Simulation summary

| Compound | Space group | System | Method | Remark | Result |
|---|---|---|---|---|---|
| CoPdGe4 | R-3m | point defect Ir_Co, 1 in every 4 substituted | r2SCAN-L | doubtful: it includes the strain energy of another functional's geometry | substitution energy -0.3 eV |
| ScCr3W2 | Cm | - | r2SCAN+rVV10 | - | density of states within about 0.4 eV of the Fermi level 0.845 states/eV per atom; energy of mixing from ScCr5 and ScW5 in the C2/m structure 54.67 meV/atom |
| (010) La2RuFeSi4 surface | Amm2 | 8.4 Å thin film | DFT-HSE06 | doubtful: it includes the strain energy of another functional's geometry | surface energy 1.4 J/m2 |
| YSc4InN6 | Pm | neutral Sc vacancy (site 4 of 4), 24-atom cell, from the pure elements | DFT-PBEsol | doubtful | formation energy 9.8 eV |